Computed values

Experiment gives CrS (monoclinic, C2/c) an ordered moment of 3.4 μB (for Cr, neutron diffraction). When CrS (P63/mmc) is calculated with HSE06 (remark: not the ground state), the mean density of states in a window of roughly ±0.2 eV centred on E_F is 0.272 states/eV per atom, the spin polarization around the Fermi energy is 99.99 % and the maximum site-projected spin moment is 3.807 μ_B.

We ran LDA on PtSi2 (Fm-3m) (in the unit cell of NiSi2) and found that its mean density of states in a window of roughly ±0.2 eV centred on E_F is 0.275 states/eV per atom and its Fermi-surface average of v_F is 5.753 10⁵ m/s.

When CaAg3Ga2 (Cmmm) is calculated with PBEsol, the mean density of states in a window of roughly ±0.2 eV centred on E_F is 0.343 states/eV per atom, the G_VRH is 36.12 GPa, the VRH Young's modulus is 94.23 GPa, the isotropically averaged Drude plasma energy is 5.978 eV, the bulk resistivity × MFP, directional mean is 12.70 10⁻¹⁶ Ω m² and the polycrystalline Poisson's ratio ν (Hill average) is 0.304.

When NaCl-type ScS (uniaxial strain ∥ [001]: -2.25%) is calculated with rev-vdW-DF2, the mean density of states in a window of roughly ±0.2 eV centred on E_F is 0.503 states/eV per atom, the Fermi-surface average of v_F is 7.510 10⁵ m/s, the E(ε) − E(0) is 8.053 meV per atom and the applied uniaxial stress (σ > 0 for tension) is -6.889 GPa.

When Cd3N2 (P-3m1) (in the unit cell of Ca3N2) is calculated with optB88-vdW, the mean density of states in a window of roughly ±0.2 eV centred on E_F is 0.121 states/eV per atom.

We ran PBEsol on Y2In (P63/mmc) (uniaxial strain ∥ [1-100]: -1.2%) and found that its mean density of states in a window of roughly ±0.2 eV centred on E_F is 1.397 states/eV per atom, its E(ε) − E(0) is 0.666 meV per atom and its applied uniaxial stress (σ > 0 for tension) is -0.704 GPa.

We ran PBEsol on Ge4AsP3 (I4mm) (under 9 GPa pressure) and found that its mean density of states in a window of roughly ±0.2 eV centred on E_F is 0.202 states/eV per atom.

When YHfCu4 (P4/mmm) is calculated with HSE06, the mean density of states in a window of roughly ±0.2 eV centred on E_F is 0.329 states/eV per atom.

We ran SCAN on Rh2CuAl5 (Pm) and found that its mean density of states in a window of roughly ±0.2 eV centred on E_F is 0.256 states/eV per atom.

We ran SCAN on WTiSiGe3 (C2) and found that its mean density of states in a window of roughly ±0.2 eV centred on E_F is 0.355 states/eV per atom.

When AuSn2 (R-3m) is calculated with rMS-RPBEl, the mean density of states in a window of roughly ±0.2 eV centred on E_F is 0.423 states/eV per atom and the Fermi-surface average of v_F is 9.849 10⁵ m/s.

We ran LDA on ScAgCuIn (F-43m) (+2% biaxial strain in the (001) plane, other dimensions held) and found that its mean density of states in a window of roughly ±0.2 eV centred on E_F is 0.412 states/eV per atom and its Fermi-surface average of v_F is 5.855 10⁵ m/s.

We ran WC on B2 NiAl (Pm-3m) (+4.5% shear strain between [001] and [110]) and found that its mean density of states in a window of roughly ±0.2 eV centred on E_F is 0.413 states/eV per atom and its Fermi-surface average of v_F is 7.051 10⁵ m/s.

We ran HSE06 on Zr3C2 (R3m) and found that its mean density of states in a window of roughly ±0.2 eV centred on E_F is 0.471 states/eV per atom.

When NbV2C2 (R-3m) is calculated with PBEsol, the mean density of states in a window of roughly ±0.2 eV centred on E_F is 0.523 states/eV per atom, the G_VRH is 137.5 GPa, the VRH Young's modulus is 348.1 GPa, the second-order elastic constant C11 is 483.6 GPa, the second-order elastic constant C12 is 114.2 GPa and the second-order elastic constant C13 is 148.7 GPa.

When TaAuAl (P63/mmc) is calculated with HSE12, the mean density of states in a window of roughly ±0.2 eV centred on E_F is 0.274 states/eV per atom, the G_VRH is 85.74 GPa, the VRH Young's modulus is 222.9 GPa, the second-order elastic constant C11 is 308.8 GPa, the second-order elastic constant C12 is 147.5 GPa and the second-order elastic constant C13 is 115.2 GPa.

We ran r2SCAN on Mo3TiC2Sn2 (P3m1) and found that its mean density of states in a window of roughly ±0.2 eV centred on E_F is 0.505 states/eV per atom.

When CaAuZn2Si (I4mm) (uniaxial strain ∥ [100]: -2.4%) is calculated with WC, the mean density of states in a window of roughly ±0.2 eV centred on E_F is 0.331 states/eV per atom.

When costibite CoSbS is calculated with AM05, the mean density of states in a window of roughly ±0.2 eV centred on E_F is 0.180 states/eV per atom.

When NbAu (P4/mmm) is calculated with PBEsol, the mean density of states in a window of roughly ±0.2 eV centred on E_F is 0.874 states/eV per atom, the Fermi-surface average of v_F is 5.280 10⁵ m/s, the G_VRH is 72.65 GPa, the VRH Young's modulus is 194.3 GPa, the second-order elastic constant C11 is 271.5 GPa and the second-order elastic constant C12 is 126.7 GPa.

We ran r2SCAN on YNiAg (Cmcm) and found that its mean density of states in a window of roughly ±0.2 eV centred on E_F is 0.556 states/eV per atom, its isotropically averaged Drude plasma energy is 3.767 eV and its bulk resistivity × MFP, directional mean is 15.82 10⁻¹⁶ Ω m².

When Au2CuSi (P4/mmm) is calculated with AM05, the mean density of states in a window of roughly ±0.2 eV centred on E_F is 0.295 states/eV per atom and the Fermi-surface average of v_F is 9.262 10⁵ m/s.

We ran PBEsol+SOC on CuPdAg4 (Pmmm) (remark: doubtful) and found that its mean density of states in a window of roughly ±0.2 eV centred on E_F is 0.271 states/eV per atom.

When Y6InBiO2 (Fm-3m) (uniaxial strain ∥ [110]: +1%) is calculated with LDA, the mean density of states in a window of roughly ±0.2 eV centred on E_F is 0.856 states/eV per atom, the E(ε) − E(0) is 0.647 meV per atom and the applied uniaxial stress (σ > 0 for tension) is 0.933 GPa.